Computed values

* monoclinic InGaZnO4 (No. 10), Hf_In-Hf_In associate, Ga/Zn row ordering, q = +2, In site with 6 In–O bonds of 2.17–2.23 Å: r2SCAN meta-GGA mean Bader charge on 2 O atoms at 3.6 Å from the defect centre -1.30 e, mean Bader charge on 2 O atoms at 5.3 Å from the defect centre -1.29 e, mean Bader charge on 2 O atoms at 5.6 Å from the defect centre -1.30 e, mean Bader charge on 2 Ga atoms at 6.0 Å from the defect centre 1.89 e, mean Bader charge on 2 O atoms at 6.2 Å from the defect centre -1.29 e
* methylated amorphous SiO2 (a model of SiOCH), with 2.8 Si-CH3 and 1.4 OH per nm², Si2H6 adsorbed, 1.45 nm² cell: transition-state theory on r2SCAN+rVV10 (remark: not checked against measurements; one patch of a glass that a learned potential made; the slab may have a lower form) Arrhenius activation energy for molecular desorption (250 °C) 0.29 eV, log10(A_des / s⁻¹) for molecular desorption at 250 °C 15.2, log10 of the molecular desorption rate constant in s⁻¹ at 150 °C 11.7, log10 of the molecular desorption rate constant in s⁻¹ at 250 °C 12.4, log10 of the molecular desorption rate constant in s⁻¹ at 350 °C 12.8, log10 of the molecular desorption rate constant in s⁻¹ at 450 °C 13.1